compound  symmetry  case  functional  remark  work function [eV]
(10-11)-oriented Sn$_3$Au$_2$ surface  R-3c  11.7 Å thin film  HSEsol+SOC  -  4.57
WTaS$_2$Se$_2$  -  substitutional Br impurity at the Se site (Br$_\text{Se}$) (next to 1 Ta and 2 W) in a sheet, site fraction 1/12  rMS-RPBEl  doubtful  5.57
(1 0 1)-oriented PtV surface  P4/mmm  11.0 Å thin film  DFT (r2SCAN)  -  5.05
Co$_9$WTa$_2$  -  (0001) surface slab, parent-cubic {111} orientation, thickness of about 12 Å, with replacement of the outermost cobalt by ruthenium  hybrid DFT (HSE06)  -  5.40
(1 0 0)-oriented Ni$_2$Nd$_2$Mg surface  P4/mbm  3.7 Å thin film  DFT-PBEsol  -  2.49
(11-20)-oriented CuAg$_3$Co$_3$ surface  R3m  6.7 Å thin film  DFT (r2SCAN)  -  4.20
(1 1 0)-oriented Al$_2$MoW surface  P4mm  6.8 Å thin film  DFT (r2SCAN)  -  4.59
(1 0 0)-oriented tetragonal Rh$_2$MnSb surface  -  6.1 Å thin film  hybrid DFT (HSE06)  -  4.39
Ag8Sb  I4/mmm  (100) surface, 17.4 Å film  DFT (r2SCAN)  -  4.03
(1 0 0)-oriented ScGeSe surface  P4/nmm  5.5 Å thin film  N12  -  3.77
Pt3In  P63/mmc  (0001) surface, 4.6 Å film  r2SCAN+rVV10  -  5.08
(10-10)-oriented Al$_2$La$_3$Mg surface  P-3m1  9.3 Å thin film  DFT-PBEsol  -  3.40
(11-20)-oriented Sc$_2$BaS$_3$ surface  P-3m1  9.5 Å thin film  DFT (r2SCAN)  -  2.07
(1 0 0)-oriented RuLa$_6$Te$_5$ surface  C2/m  11.0 Å thin film  DFT (r2SCAN)  -  2.83
(0 1 0)-oriented BiMnCa$_2$O$_6$ surface  C2/m  8.3 Å thin film  DFT-PBEsol  not the ground state  4.81
PtNi3Si4  P21/m  (010) surface, 5.1 Å film  hybrid DFT (HSE06)  -  4.63
(1 1 0)-oriented AgMg$_2$Ca$_3$ surface  P4/mmm  5.2 Å thin film  hybrid DFT (HSE06)  -  2.83
NbZr$_2$  -  (100) surface slab, thickness ≈ 8 Å, Ta substituted for the outermost Nb  DFT (r2SCAN)  -  3.29
W$_3$Ti$_2$  -  (0001) surface slab, parent-cubic {111} orientation, thickness of about 9 Å, with replacement of the outermost titanium by tantalum  v2-sregTM  -  3.74
(0 0 1)-oriented RuYO$_4$ surface  P2$_1$/c  3.6 Å thin film  optB88-vdW  -  4.78
(1 0 0)-oriented AgAuSc surface  P4/nmm  8.8 Å thin film  r2SCAN+SOC  -  3.85
CaMg2Cu4  -  (100) film, about 13 Å thick (on the ordered crystal's own axes), with Ag for the outermost Cu  DFT (LDA)  -  4.24
(0 1 0)-oriented Zr$_3$Hf$_2$ScN$_6$ surface  C2/m  4.8 Å thin film  DFT-PBEsol  -  3.40
AgAuCaSr  -  (110) surface slab, thickness ≈ 8 Å, Cu substituted for the outermost Ag  hybrid DFT (HSE06)  -  2.57